Simulation summary

| Crystal | Case | Functional | Remark | Vertical level above valence band of 4H-SiC (charge +1 to 0) [eV] | Relaxation energy after the vertical transition (charge +1 to 0) [eV] | Mass-weighted displacement ΔQ between the charge states (+1/0) [amu^½ Å] |
|---|---|---|---|---|---|---|
| an O vacancy near the interface of SiO2 on the polar faces of 4H-SiC | 0.7 Å into the amorphous SiO2 from interface 2, the C face, (000-1), of 4H-SiC against SiO2, at a site bonded to 1 C + 1 Si | HSE | one site in one model; one charge is only metastable; this method missed its lab check; includes rebonding | 1.55 | 2.21 | 7.4 |